Simulation summary

1. CoNi2Te2 (space group Ibam), (010) surface, 5.2 Å film: PBEsol average DOS within approximately ±0.2 eV of the Fermi level 1.194 states/eV per atom
2. Zn3ZrSc, slab cut parallel to the (010) plane, thickness: approx. 13 Å, indexing: ordered cell, substitution: Lu for outermost Sc: PBEsol average DOS within approximately ±0.2 eV of the Fermi level 0.728 states/eV per atom
3. cubic Ga2CoRu (space group Fm-3m, No. 225): PBEsol average DOS within approximately ±0.2 eV of the Fermi level 0.499 states/eV per atom, average Fermi velocity 4.738 10⁵ m/s
4. corundum-type V2O3: PBEsol average DOS within approximately ±0.2 eV of the Fermi level 0.306 states/eV per atom, near-EF spin polarization 22.51 %, maximum local spin moment 0.863 Bohr magnetons; vs experiment: ordered moment 1.2 μB (for V)